Crystal & Symmetry & System & Method & Isomer shift against NpAl2 (Np) [mm/s] \\
\hline
MgCd2NpO6 & P21/c & 237Np Mössbauer spectrum & r2SCAN meta-GGA & -63 \\
TlNpS2F & P21/m & 237Np Mössbauer spectrum & r2SCAN+rVV10 & -5 \\
rhombohedral NpCsTeSe & R3m & 237Np Mössbauer parameters & r2SCAN+rVV10 & 25 \\
orthorhombic NpNiLa$_{2}$S$_{5}$ & Cmc2$_{1}$ & 237Np Mössbauer parameters & r2SCAN meta-GGA & 17 \\
monoclinic Np$_{2}$CeRb$_{2}$S$_{6}$ & C2/m & 237Np Mössbauer parameters & r2SCAN+rVV10 & 14 \\
Cs3NpSe4 & Cmmm & 237Np Mössbauer spectrum & r2SCAN+rVV10 & -10 \\
trigonal NpIn$_{2}$Ba$_{3}$O$_{9}$ & P-3m1 & 237Np Mössbauer parameters & r2SCAN meta-GGA & -62 \\
monoclinic NpCa$_{5}$N$_{5}$ & C2/m & 237Np Mössbauer parameters & r2SCAN meta-GGA & -47 \\